DFT results

1. tetragonal Cd2SSe in P4/nmm: rVV10 density of electronic states g(E) within roughly 0.4 eV on either side of the Fermi level 0.253 states/eV per atom
2. orthorhombic W2GeSi3 in Aem2: WC density of electronic states g(E) within roughly 0.4 eV on either side of the Fermi level 0.146 states/eV per atom